With r²SCAN, we obtain for Ag₃Sn₄ (space group C2/m, #12) a mean Bader basin volume (Ag) of 21.0 Å³ and a mean Bader basin volume (Sn) of 26.4 Å³.
With r²SCAN, we obtain for NbMn4Ni15 (space group P4/mmm) a mean Bader basin volume (Nb) of 11.9 Å³, a mean Bader basin volume (Mn) of 10.1 Å³ and a mean Bader basin volume (Ni) of 11.7 Å³.
With r²SCAN+rVV10, we obtain for BaRuSi (space group Cmcm, #63) a mean Bader basin volume (Ba) of 39.5 Å³, a mean Bader basin volume (Ru) of 20.5 Å³ and a mean Bader basin volume (Si) of 27.1 Å³.
With r²SCAN, we obtain for Ba2Cu6GaSi (space group R-3m) a mean Bader basin volume (Ba) of 26.5 Å³, a mean Bader basin volume (Cu) of 17.0 Å³, a mean Bader basin volume (Ga) of 21.3 Å³ and a mean Bader basin volume (Si) of 17.5 Å³.
With r²SCAN+rVV10, we obtain for C12H24B2F8Na5NdO21 (space group R32) a mean Bader basin volume (F) of 15.6 Å³.
With r²SCAN, we obtain for Rb₂RuF₈ (space group C2/m, #12) a mean Bader basin volume (Rb) of 26.2 Å³, a mean Bader basin volume (Ru) of 9.3 Å³ and a mean Bader basin volume (F) of 16.8 Å³.
With r²SCAN+rVV10, we obtain for CsCd2InCl6 (space group Cmcm) a mean Bader basin volume (Cs) of 33.0 Å³, a mean Bader basin volume (Cd) of 16.9 Å³, a mean Bader basin volume (In) of 28.0 Å³ and a mean Bader basin volume (Cl) of 29.2 Å³.
Calculations on C₈H₈Cl₂N₄ (space group P1̄, #2) with r²SCAN+rVV10 yield a mean Bader basin volume (C) of 7.6 Å³, a mean Bader basin volume (H) of 6.3 Å³, a mean Bader basin volume (N) of 14.9 Å³ and a mean Bader basin volume (Cl) of 28.1 Å³.